{"compound": "HfNbCN", "space_group": "P3m1, no. 156", "method": "GGA-PBEsol", "ρ [g/cm³]": 10.71, "average distance from each atom to its closest neighbor [Å]": 2.254, "length of lattice vector a [Å]": 3.051, "cell parameter along the c axis [Å]": 5.720, "average Nb-site bond length (6 nearest neighbors) [Å]": 2.246}
{"compound": "ordered Sb2S1.5Se1.5", "space_group": "P2/m, no. 10", "method": "r2SCAN+D3(BJ)", "ρ [g/cm³]": 5.211, "average distance from each atom to its closest neighbor [Å]": 2.717, "length of lattice vector a [Å]": 6.822, "lattice parameter b [Å]": 3.953, "cell parameter along the c axis [Å]": 9.692, "interaxial angle β in the conventional cell [degrees]": 90.88}
{"compound": "Zr4Al2CO", "space_group": "P312, no. 149", "method": "GGA-PBEsol", "ρ [g/cm³]": 5.676, "average distance from each atom to its closest neighbor [Å]": 2.436, "length of lattice vector a [Å]": 5.612, "cell parameter along the c axis [Å]": 14.38}
{"compound": "Hf2AlC3", "space_group": "P-3m1, no. 164", "method": "GGA-PBEsol", "ρ [g/cm³]": 10.13, "average distance from each atom to its closest neighbor [Å]": 2.241, "length of lattice vector a [Å]": 3.222, "cell parameter along the c axis [Å]": 7.655, "average Al-site bond length (6 nearest neighbors) [Å]": 2.218}
{"compound": "NbSiC2", "space_group": "P3m1", "method": "GGA-PBEsol", "ρ [g/cm³]": 4.958, "average distance from each atom to its closest neighbor [Å]": 1.959, "length of lattice vector a [Å]": 3.198, "cell parameter along the c axis [Å]": 21.93, "average Nb-site bond length (4 nearest neighbors) [Å]": 2.065}
{"compound": "ZrS2", "space_group": "Fm-3m", "method": "GGA-PBE", "ρ [g/cm³]": 4.204, "average distance from each atom to its closest neighbor [Å]": 2.711, "length of lattice vector a [Å]": 6.261, "average S-site bond length (4 nearest neighbors) [Å]": 2.711, "lab value": "ZrS2 (hexagonal, P-3m1): density = 3.82 g/cm³ (298 K)"}
{"compound": "FeTe", "space_group": "Cmcm", "method": "GGA-PBEsol", "ρ [g/cm³]": 9.110, "average distance from each atom to its closest neighbor [Å]": 2.573, "lattice parameter b [Å]": 6.649, "average Fe-site bond length (8 nearest neighbors) [Å]": 2.588, "lab value": "FeTe (P4/nmm): density = 6.8 g/cm³"}
{"compound": "MnTiP2", "space_group": "P-3m1", "method": "GGA-PBE", "ρ [g/cm³]": 4.742, "average distance from each atom to its closest neighbor [Å]": 2.401, "length of lattice vector a [Å]": 3.403, "cell parameter along the c axis [Å]": 5.752, "average Ti-site bond length (6 nearest neighbors) [Å]": 2.509}
{"compound": "ZrSi7C8", "space_group": "P3m1, no. 156", "method": "GGA-PBE", "ρ [g/cm³]": 3.551, "average distance from each atom to its closest neighbor [Å]": 1.921, "length of lattice vector a [Å]": 3.146, "cell parameter along the c axis [Å]": 20.95, "average Zr-site bond length (4 nearest neighbors) [Å]": 2.128}
{"compound": "Sc4Te", "space_group": "P-421c", "method": "GGA-PBEsol", "ρ [g/cm³]": 4.279, "average distance from each atom to its closest neighbor [Å]": 2.864, "length of lattice vector a [Å]": 5.958, "cell parameter along the c axis [Å]": 6.721, "average Sc-site bond length (7 nearest neighbors) [Å]": 3.119}
{"compound": "rock-salt ZrC", "space_group": "Fm-3m, no. 225", "method": "GGA-PBEsol", "ρ [g/cm³]": 6.760, "length of lattice vector a [Å]": 4.664, "average Zr-site bond length (6 nearest neighbors) [Å]": 2.332, "lab value": "density = 6.73 g/cm³ (cubic, 293 K), a = 4.689 Å (NaCl type)"}
{"compound": "LaAu3SiAl", "space_group": "P2/m, no. 10", "method": "GGA-PBE", "ρ [g/cm³]": 10.93, "average distance from each atom to its closest neighbor [Å]": 2.782, "length of lattice vector a [Å]": 5.380, "lattice parameter b [Å]": 4.449, "cell parameter along the c axis [Å]": 5.615, "interaxial angle β in the conventional cell [degrees]": 117.5}
{"compound": "Hf3Sn3N8", "space_group": "R-3m, no. 166", "method": "GGA-PBEsol", "ρ [g/cm³]": 9.056, "average distance from each atom to its closest neighbor [Å]": 2.094, "length of lattice vector a [Å]": 6.375, "cell parameter along the c axis [Å]": 15.69, "mean first-shell distance at the Hf site [Å]": 2.117}
{"compound": "ordered RbBr0.5I0.5", "space_group": "P4/mmm, no. 123", "method": "GGA-PBE", "ρ [g/cm³]": 3.816, "average distance from each atom to its closest neighbor [Å]": 3.736, "length of lattice vector a [Å]": 4.347, "cell parameter along the c axis [Å]": 8.699, "average Rb-site bond length (14 nearest neighbors) [Å]": 4.016}
{"compound": "GaAl2P3", "space_group": "Cmcm, no. 63", "method": "GGA-PBE", "ρ [g/cm³]": 2.966, "average distance from each atom to its closest neighbor [Å]": 2.351, "length of lattice vector a [Å]": 4.093, "lattice parameter b [Å]": 21.09, "cell parameter along the c axis [Å]": 5.618, "mean first-shell distance at the P site [Å]": 2.436}
{"compound": "rock-salt SnAs", "space_group": "Fm-3m, no. 225", "method": "GGA-PBEsol", "ρ [g/cm³]": 6.881, "average distance from each atom to its closest neighbor [Å]": 2.859, "length of lattice vector a [Å]": 5.718, "average As-site bond length (6 nearest neighbors) [Å]": 2.859, "lab value": "a = 5.725 Å (rock salt)"}
{"compound": "ordered Ba0.5Sr0.5Hf0.5Zr0.5O3", "space_group": "F-43m, no. 216", "system": "ε_biax = -2% in the (001) plane", "method": "r²SCAN", "ρ [g/cm³]": 7.034, "average distance from each atom to its closest neighbor [Å]": 2.212, "minimum distance from Sr to its nearest neighbors [Å]": 2.881, "first-shell Sr bond distance (max.) [Å]": 2.926, "ε_⊥ (normal to the (001) plane) [%]": 1.035}
{"compound": "TiNbSi2", "space_group": "R-3m, no. 166", "method": "GGA-PBEsol", "ρ [g/cm³]": 5.036, "average distance from each atom to its closest neighbor [Å]": 2.522, "length of lattice vector a [Å]": 3.563, "cell parameter along the c axis [Å]": 17.72, "average Nb-site bond length (6 nearest neighbors) [Å]": 2.552}
{"compound": "CSiO4", "space_group": "P-3m1", "method": "GGA-PBEsol", "ρ [g/cm³]": 2.101, "average distance from each atom to its closest neighbor [Å]": 1.456, "length of lattice vector a [Å]": 4.858, "cell parameter along the c axis [Å]": 8.051, "average C-site bond length (4 nearest neighbors) [Å]": 1.432}
{"compound": "WN", "space_group": "P6_3/mmc, no. 194", "method": "GGA-PBEsol", "ρ [g/cm³]": 16.55, "average distance from each atom to its closest neighbor [Å]": 2.173, "length of lattice vector a [Å]": 2.823, "cell parameter along the c axis [Å]": 5.749, "average W-site bond length (6 nearest neighbors) [Å]": 2.173, "lab value": "WN (hexagonal, P-6m2): density = 15940 kg/m³"}
{"compound": "Au", "space_group": "Im-3m", "method": "GGA-PBEsol", "ρ [g/cm³]": 18.90, "length of lattice vector a [Å]": 3.259, "lab value": "Au (native gold, Fm-3m): density = 19.3 g/cm³"}
{"compound": "CdAl2Se2Te2", "space_group": "P1, no. 1", "method": "GGA-PBEsol", "ρ [g/cm³]": 4.840, "average distance from each atom to its closest neighbor [Å]": 2.501, "length of lattice vector a [Å]": 7.157, "lattice parameter b [Å]": 7.159, "cell parameter along the c axis [Å]": 8.172}
{"compound": "NbMo3", "space_group": "C2/m, no. 12", "system": "R-3m ordering", "method": "GGA-PBEsol", "ρ [g/cm³]": 10.01, "average distance from each atom to its closest neighbor [Å]": 2.735}
{"compound": "InSn", "space_group": "Pm-3m, no. 221", "method": "GGA-PBEsol", "ρ [g/cm³]": 7.420, "average distance from each atom to its closest neighbor [Å]": 3.238, "length of lattice vector a [Å]": 3.739, "shortest interatomic distance involving Sn [Å]": 3.238}